Within one-shot HSE06 on r²SCAN+rVV10 orbitals and geometries, an isolated slab with 8 metal-atom layers built from bulk ferroelectric Pca21 HfO2 in the (101) orientation (polar axis along c, 1×2 cell, F⁻ adsorption on the positive face and F-for-O substitution on the negative face, 1 of each per 73 Å² cell) (remark: not checked against measurements; includes the effect of the field from its faces' net charge; the bare film is only metastable) is found to have a reaction energy per pair of surface charges added to the bare film, consuming HF and releasing H2O (negative = favorable) of -4.724 eV.
Within r²SCAN on r²SCAN+rVV10 geometries, an isolated slab with 5 metal-atom layers built from bulk ferroelectric Pca21 Hf0.5Zr0.5O2 in the (111) orientation (P along c, Hf/Zr alternating planes, ε_biax = -1.5%, +P face covered by 1 OH⁻ and −P face by 1 H⁺ per 44 Å² cell) (remark: not checked against measurements; the bare film is only metastable) is found to have an energy of reaction of the pristine film with H2O, per charge pair formed on its faces (negative if exothermic) of -2.405 eV.
a free-standing (112) film of 8 cation layers cut from tetragonal (P42/nmc) ZrO2 (indexed on a 3.6 × 3.6 × 5.2 Å cell, with 3 × (O replaced by 2 F) on each face per 37 Å² cell) was studied in PBEsol on r²SCAN+rVV10 geometries (remark: not checked against measurements; the bare film is only metastable; it may have no barrier to the lower form; only metastable), where its reaction energy relative to the bare film per O replaced by 2 F, consuming HF and releasing H2O (negative if favorable) equals -2.011 eV.